1. clean Mo(110) surface versus an a-TiO<sub>2</sub> surface with 4.1 OH groups per nm², initial uptake of MoO2Cl2 after the inhibitor (dimethylamino)trimethylsilane (100 Pa; a layer with a one-molecule gap in each cell wherever it stays), precursor at 10 Pa: transition-state theory on r2SCAN+rVV10 (no better than guessing on published processes) (remark: this method missed its lab check on sticking probabilities; first steps on ideal surfaces, not a film's selectivity; one patch of a glass that a learned potential made; this approach missed its lab check on selectivity; uptake on Mo(110) may be too high; uptake on TiO2 may be too low) lg of the substrate-to-substrate uptake rate ratio, Mo(110) divided by TiO<sub>2</sub>, T = 250 °C 2.5, lg of the substrate-to-substrate uptake rate ratio, Mo(110) divided by TiO<sub>2</sub>, T = 400 °C 3.2, lg of the substrate-to-substrate uptake rate ratio, Mo(110) divided by TiO<sub>2</sub>, T = 550 °C 3.6